copper tin oxide CuSnO$_2$ in No. 99, on the lattice of CdSnO2 by LDA+U → density of states within about 0.2 eV of the Fermi level 0.514 states/eV per atom, mean Fermi velocity 2.752 10⁵ m/s
intermetallic CoPt$_2$Cu in No. 47 by DFT-LDA → magnetic moment 0.65 μB per atom